Computed values

Ba2HgO2Se (space group P-6m2)
functional: a learned potential, on a structure that the potential relaxed and DFT didn't
V_MLIP (MLIP-relaxed geometry, not DFT-relaxed): 27.60 Å³ per atom
formation energy from a machine-learning potential on its own relaxed structure without DFT relaxation: -1.965 eV/atom
machine-learned force field energy above the hull of competing phases (MLFF-optimised geometry, not optimised by DFT): 134 meV atom⁻¹

Na13C6H6Cl13 (space group Cccm)
functional: r2SCAN
heat of formation: -1.45 eV/atom